First-principles data

[DFT (PBEsol)] NaLuSe2 (R-3m), (11-20) surface, 6.0 Å film: computed smallest direct gap = 1.457 eV
[r2SCAN+SOC] Zn₃S₂Se (P31m), (10-10) facet, film 5.8 angstroms in thickness: computed smallest direct gap = 3.024 eV